| Formula | Space group | System | Theory | Remark | Result |
|---|---|---|---|---|---|
| GeSb2Te4 | Pbam | electrons | HSE06 + spin-orbit coupling | - | maximum power factor per unit relaxation time (PF/τ) at 300 K 8.7 ×10¹⁰ W/(m K² s); maximum power factor per unit relaxation time (PF/τ) at 600 K 26 ×10¹⁰ W/(m K² s); maximum power factor per unit relaxation time (PF/τ) at 900 K 44 ×10¹⁰ W/(m K² s) |
| strontium scandium oxide Sr3Sc4O9 | No. 146 | negative charge carriers (e⁻) | HSE06 + spin-orbit coupling | - | largest ratio of power factor to scattering time at 300 K with a thermopower of at least 100 μV/K in magnitude 6.3 ×10¹⁰ W/(m K² s) |
| Ba4InSbO8 | No. 65 | p-type carriers | r2SCAN + spin-orbit coupling | - | maximum power factor per unit relaxation time (PF/τ) at 300 K 18 ×10¹⁰ W/(m K² s); maximum power factor per unit relaxation time (PF/τ) at 600 K 24 ×10¹⁰ W/(m K² s); maximum power factor per unit relaxation time (PF/τ) at 900 K 27 ×10¹⁰ W/(m K² s) |
| intermetallic HfFeIrAl | No. 216 | p-type carriers | r2SCAN + spin-orbit coupling | The undoped crystal's own electrons and holes change the coefficient by 10 μV/K or more up to 10¹⁹ per cm³ at 600 K and up to 10²⁰ at 900 K, and the second set's often at heavier doping and lower temperature too. Those values hang on the gap, and on giving electrons and holes the same relaxation time. HSE06 gives these bands a gap of 1.40 eV | maximum power factor per unit relaxation time (PF/τ) at 300 K 6.3 ×10¹⁰ W/(m K² s); maximum power factor per unit relaxation time (PF/τ) at 600 K 22 ×10¹⁰ W/(m K² s); maximum power factor per unit relaxation time (PF/τ) at 900 K 47 ×10¹⁰ W/(m K² s) |
| KNbO3 | Amm2 | holes | HSE06 + spin-orbit coupling | - | maximum power factor per unit relaxation time (PF/τ) at 300 K 27 ×10¹⁰ W/(m K² s); maximum power factor per unit relaxation time (PF/τ) at 600 K 58 ×10¹⁰ W/(m K² s); maximum power factor per unit relaxation time (PF/τ) at 900 K 83 ×10¹⁰ W/(m K² s) |
| lanthanum tin sulfide La2SnS5 | No. 55 | p-type carriers | HSE06 + spin-orbit coupling | - | maximum power factor per unit relaxation time (PF/τ) at 300 K 7.8 ×10¹⁰ W/(m K² s); maximum power factor per unit relaxation time (PF/τ) at 600 K 20 ×10¹⁰ W/(m K² s); maximum power factor per unit relaxation time (PF/τ) at 900 K 30 ×10¹⁰ W/(m K² s) |
| gallium(III) telluride (Ga2Te3) | No. 9 | p-type carriers | r2SCAN + spin-orbit coupling | The undoped crystal's own electrons and holes change the coefficient by 10 μV/K or more up to 10¹⁸ per cm³ at 900 K, and the second set's often at heavier doping and lower temperature too. Those values hang on the gap, and on giving electrons and holes the same relaxation time. r2SCAN usually makes a gap too narrow. HSE06 gives these bands a gap of 1.15 eV | maximum power factor per unit relaxation time (PF/τ) at 300 K 4.2 ×10¹⁰ W/(m K² s); maximum power factor per unit relaxation time (PF/τ) at 600 K 14 ×10¹⁰ W/(m K² s); maximum power factor per unit relaxation time (PF/τ) at 900 K 24 ×10¹⁰ W/(m K² s) |
| zirconium palladium germanide ZrPdGe | No. 62 | p-type carriers | HSE06 + spin-orbit coupling | - | maximum power factor per unit relaxation time (PF/τ) at 300 K 6.7 ×10¹⁰ W/(m K² s); maximum power factor per unit relaxation time (PF/τ) at 600 K 17 ×10¹⁰ W/(m K² s); maximum power factor per unit relaxation time (PF/τ) at 900 K 20 ×10¹⁰ W/(m K² s) |